First-principles data

At the HSE06 level, A15 PtTi3 (+4.5% shear strain between [001] and [110]) shows a lowest optical phonon at the zone centre (negative if imaginary) of 114.8 cm⁻¹.
At the BEEF-vdW level, Na3LiSe2 (P-4m2) (remark: doubtful: the result may have an error that comes from the set-up or the analysis) shows a lowest optical phonon at the zone centre (negative if imaginary) of -254.0 cm⁻¹.